r2SCAN run on D022 Pd3V, (112) slab, top layer Pd3V, then Pd3V finished: tensile surface stress averaged over directions = 1.3 N/m
r2SCAN+rVV10 run on C5H4MnN2O5 (space group P21) finished: layer spacing in the crystal = 6.23 Å, shortest contact between layers = 1.66 Å
r2SCAN run on Hf2GaC (hafnium gallium carbide) (space group P63/mmc), (10-11) slab, top layer half a plane of C, then Ga finished: tensile surface stress averaged over directions = 0.8 N/m
r2SCAN run on Ti3AuH3 (space group Pm-3n) finished: calculated band gap with spin-orbit coupling = 0.00 eV
r2SCAN run on Nb (niobium metal) (space group Im-3m), diffusion of the Co_Nb-v_Nb complex, bcc finished: migration barrier (in all three dimensions) = 1.46 eV, top of the highest hop in which the guest moves = 1.46 eV, activation energy of diffusion = 3.94 eV, vacancy formation energy = 2.82 eV, solute-vacancy binding energy (positive if they attract) = 0.34 eV [measured: Nb (Im-3m): activation energy of diffusion = 70.5 kcal/mol, or 3.06 eV (for Co)]
r2SCAN with HSE06 band edges run on ZnInGaO4 (indium gallium zinc oxide) (space group R3m), rhodium incorporated on the indium sublattice finished: emission width at 300 K (electron capture at charge +1) = 0.51 eV
r2SCAN with HSE06 band edges run on rhombohedral silver bismuth selenide, nitrogen incorporated on the selenium sublattice, optimal growth conditions for forming the defect finished: formation energy with Fermi level at valence band top (charge 0) = 3.63 eV, formation energy with Fermi level at valence band top (charge -1) = 3.63 eV
r2SCAN run on monoclinic hafnium dioxide, complex of titanium incorporated on the hafnium sublattice and nitrogen incorporated on the oxygen sublattice (remark: the host may rearrange around N_O–Ti_Hf(+5); N_O(+5) may not be converged) finished: binding energy (positive if they attract) (N_O(+5) + Ti_Hf(0) → N_O–Ti_Hf(+5)) = 0.98 eV